orthorhombic RuPtNi$_{4}$Si$_{6}$ (Pmm2)
functional: DFT (PBEsol)
density of states within about 0.4 eV of the Fermi level: 0.249 states/eV per atom
shear modulus (Hill average): 84.58 GPa
Young's modulus (Hill average): 222.6 GPa
Poisson's ratio (Hill average): 0.316
longitudinal speed of sound in a polycrystal: 6.278 km/s
transverse speed of sound in a polycrystal: 3.256 km/s